Calculated properties

transition-state theory on rev-vdW-DF2//r2SCAN+rVV10 run on amorphous HfO2 with 6.7 OH per nm², reaction O-H* + B2H6 → O-B2H5* + H2, 1.19 nm² cell, gas at 10 Pa (remark: this method missed its lab check on sticking probabilities; a lower path may exist; one patch of a glass that a learned potential made; other bonds change too) finished: Arrhenius activation energy for reaction from the adsorbed state (250 °C) = 0.55 eV, log k (base 10, k in s⁻¹) for the surface reaction from the adsorbed state at 250 °C = 5.5, log kb (base 10, backward reaction, s⁻¹) at 250 °C = 1.9, base-10 logarithm of the reactive sticking coefficient, 250 °C = -6.1
transition-state theory on r2SCAN+rVV10 run on TiN (100), bare, reaction [C5H4N]* + Mo(cht)(CO)3 → [C5H4N]Mo(cht)(CO)2* + CO (Mo(cht)(CO)3 = tricarbonyl(cycloheptatriene)molybdenum) at a full inhibitor layer of pyridine (bound by pyridine → C5H4N* + ½ H2; 4.5 per nm²), less one molecule per cell,, 10 Pa gas pressure, 1.78 nm² cell (remark: not checked against measurements; a spectator ligand has slipped on or left its metal; its electronic state is in doubt; with estimated vibrations) finished: log10 of the attempt frequency for reaction from the adsorbed state in s⁻¹ at 250 °C = 10.8, log k (base 10, k in s⁻¹) for the surface reaction from the adsorbed state at 250 °C = -14.9
r2SCAN+rVV10 run on bare Cu(100), reaction Ru(EtCp)2 → C14H17Ru* + H* (by C-H scission; Ru(EtCp)2 = bis(ethylcyclopentadienyl)ruthenium) at a full inhibitor layer of (dimethylamino)trimethylsilane (bound by SiMe3(NMe2) → SiC5H14N* + ½ H2; 2.0 per nm²), 1.01 nm² cell finished: C–H distance between the reacting atoms in the transition state = 1.82 Å, H–Cu distance between the reacting atoms in the transition state = 1.60 Å, C–Cu distance between the reacting atoms in the transition state = 2.12 Å
r2SCAN+rVV10 run on methylated amorphous SiO2 (a model of SiOCH), with 2.8 Si-CH3 and 1.4 OH per nm², carrying the product of O-H* + Mo(C6H6)2 → O-Mo(C6H6)(C6H6·H)*, reaction Mo(C6H6)(C6H6·H)* + H2 → Mo(C6H6·H)(H2)* + C6H6 (with the co-reactant's H-H bond parted), cell footprint 1.45 nm² (remark: one patch of a glass that a learned potential made; the slab may have a lower form) finished: length of the new Mo-H bond in the product = 1.67 Å